Calculated properties

At the r²SCAN level, monoclinic Al2GaBN4 [Pm] (remark: without LO-TO splitting) shows a top zone-centre optical mode of 924 1/cm.